ordered HfS1.6Se0.4 (C2/m)
functional: DFT (LDA)
hole effective mass mh* harmonically averaged over directions: 0.736 m_e

Pb2Sb2O4ICl (Amm2)
functional: DFT (LDA)
hole effective mass mh* harmonically averaged over directions: 1.010 m_e
E_mix (ref. PbSbO2I and PbSbO2Cl, both Cmcm): 18.29 meV per atom

Ba3SiGe2O9 (R-3m)
functional: DFT (LDA)
hole effective mass mh* harmonically averaged over directions: 1.925 m_e
E_mix (ref. BaSiO3 and BaGeO3, both R-3m): -12.08 meV per atom

AuRb2Cl (R-3m)
functional: r²SCAN+D3(BJ)
hole effective mass mh* harmonically averaged over directions: 2.742 m_e

CaSrB4C4 (I422)
functional: DFT (r2SCAN)
hole effective mass mh* harmonically averaged over directions: 0.513 m_e
Hill-averaged shear modulus GH: 98.87 GPa
Hill Young's modulus EH: 239.4 GPa
E_mix (ref. SrB2C2 and CaB2C2, both I4/mcm): 12.51 meV per atom
νH: 0.211
longitudinal sound speed in the polycrystalline material: 9.160 km s⁻¹

SnZrS4 (Pmn21), ultrathin sheet, 1L
functional: rev-vdW-DF2
remark: doubtful: the gap is so narrow that the bands may be inverted
hole effective mass mh* harmonically averaged over directions: 0.333 m_e

OsRu2P12 (P1)
functional: MGGAC
remark: doubtful
hole effective mass mh* harmonically averaged over directions: 0.707 m_e

AgScKFrCl6 (F-43m)
functional: DFT (PBEsol)
hole effective mass mh* harmonically averaged over directions: 0.832 m_e
maximum zone-centre phonon frequency ω_max of the modelled cell: 300.8 1/cm

SnSi2N4 (Pm)
functional: GFN1-xTB (tight binding)
remark: doubtful
hole effective mass mh* harmonically averaged over directions: 3.834 m_e

Pb2GeBr6 (P-31m)
functional: vdW-DF3-opt1
hole effective mass mh* harmonically averaged over directions: 0.855 m_e

ordered WSe1.5Te0.5 (P2/m), ultrathin sheet, 1L
functional: r²SCAN+D3(BJ)
hole effective mass mh* harmonically averaged over directions: 0.441 m_e

SnNa2I2Cl2 (Cmmm)
functional: DFT (LDA)
hole effective mass mh* harmonically averaged over directions: 0.501 m_e
E_mix (ref. Na2SnI4 and Na2SnCl4, both Cmmm): 9.117 meV per atom

CaHe2ZrF6 (Fm-3m)
functional: DFT (PBEsol)
remark: doubtful
hole effective mass mh* harmonically averaged over directions: 4.559 m_e

AuCs5As2 (R-3m)
functional: DFT (r2SCAN)
hole effective mass mh* harmonically averaged over directions: 0.780 m_e

Mg2Cd2STe3 (Cm)
functional: TASK
hole effective mass mh* harmonically averaged over directions: 0.463 m_e

ordered Mg0.2Cd0.8Se (Cm)
functional: vdW-DF-cx
hole effective mass mh* harmonically averaged over directions: 0.262 m_e